1. Ce-doped Zn2SnO4 (P4122), 12.5% Ce_Zn, 3.1×10²¹ cm⁻³, neutral dopants in a periodic supercell, site with 4 O neighbours, lattice fixed at the undoped host's r2SCAN values, site symmetry 2: r2SCAN (remark: not checked against measurements) average bond length around Ce 2.190 Å, length of the shortest bond to cerium 2.171 Å, length of the longest bond between cerium and its nearest neighbours 2.209 Å, Ce offset from the regular lattice position 0.03 Å, net magnetic moment per dopant 1.03 μB, mean nearest-neighbour distance at the substitution site in the pristine host 1.994 Å